Calculated properties

Compound  Symmetry  measured  Functional  Formation energy [eV/atom]
hexagonal Ni₂P  -  formation enthalpy = -44.17 kcal/mol (298 K)  PET-OMat-S (machine-learned potential)  -0.51
trigonal sodium scandium cadmium fluoride (NaScCdF₆)  P3, trigonal  -  HSE06  -3.22